Computed values

crystal  space group  functional  result
Cr2ZrSe4  C2/m  r²SCAN  Cr local moment 3.31 μ_B; Zr local moment 0.35 μ_B
Sc4ZrCo  C2/m  r²SCAN  Zr local moment -0.43 μ_B; Co local moment 1.24 μ_B
CoNi12Sb3  P4/mmm  r²SCAN  Co local moment 2.11 μ_B
Ac2NpO6  Pnnm  r²SCAN  Np local moment 0.99 μ_B
Y2Co2Zn  Immm  r²SCAN  Y local moment -0.11 μ_B; Co local moment 1.43 μ_B
MnZr6Cl15  Im-3m  r²SCAN+rVV10  Mn local moment -0.23 μ_B
filled skutterudite YbCo4P12  -  r²SCAN  Co local moment 0.18 μ_B
K3GdCl6  P21/c  r²SCAN+rVV10  Gd local moment 6.94 μ_B
MnFePd4Ga2  P4/mmm  r²SCAN  Mn local moment 4.13 μ_B; Fe local moment 3.30 μ_B; Pd local moment 0.13 μ_B
Ra2FePuO6  Fm-3m  r²SCAN+U  Fe local moment 3.98 μ_B; Pu local moment 3.00 μ_B; O local moment 0.04 μ_B
Fe3Pt2  Fdd2  r²SCAN  Pt local moment 0.43 μ_B
Fe5Pt6Ga  Immm  r²SCAN  Ga local moment -0.03 μ_B
Ra2MnCmO6  Fm-3m  r²SCAN+U  Mn local moment 2.90 μ_B; local magnetic moment on Cm 5.73 μ_B; O local moment -0.10 μ_B
CsCl-type PuRu  Pm-3m  r²SCAN  Pu local moment 4.66 μ_B; Ru local moment -0.89 μ_B
Ca5PuTe6  C2/m  r²SCAN+rVV10  Pu local moment 5.42 μ_B
BiVSbO6  C2/c  r²SCAN+U  V local moment 0.81 μ_B